First-principles data

Compound, Symmetry, Theory, Result
Ba3Fe2Sn7, Cmmm, r²SCAN, modulus of the Fe atomic spin moment with SO coupling 2.89 Bohr magnetons
Fr₂MnF₄, "I4/mmm, tetragonal", r2SCAN+U, modulus of the Mn atomic spin moment with SO coupling 4.22 Bohr magnetons
Ti2VPt, P4/mmm, r²SCAN, modulus of the V atomic spin moment with SO coupling 1.35 Bohr magnetons
PbCoHBP₂O₉, "P-1, triclinic", r2SCAN+U, modulus of the Co atomic spin moment with SO coupling 2.63 Bohr magnetons